| compound | case | method | remark | result |
|---|---|---|---|---|
| a-GeS2 | reaction Ge-S + H2O → Ge-OH + H-S of one molecule with one Ge-S bond, final state, one representative site with initial d(Ge–S) = 2.23 Å and ∠Ge–S–Ge = 109°, attacked Ge neighbors 4 S, leaving S neighbors 2 Ge | r2SCAN+rVV10 | a learned potential made the glass | partial charge of the attacked germanium from Bader analysis 1.65 e; AIM charge on the departing sulfur atom -0.30 e; Bader charge of the oxygen from the molecule -1.25 e; net atomic charge of the transferred H from Bader analysis 0.07 e |
| wurtzite AlN with Ga on 12.5% of the cation sites and Gd on 12.5% of the cation sites | stress-free, one quasi-random Al36Ga6Gd6N48 cell | PBEsol | - | longitudinal acoustic velocity along c (open circuit) 8.30 km s⁻¹ |